First-principles data

WPt2 intermetallic [Immm, #71] was studied in r2SCAN, where its average volume per atom equals 15 Å^3/atom.
VPd6Pt3 intermetallic [Pm, #6] was studied in r2SCAN, where its average volume per atom equals 15 Å^3/atom.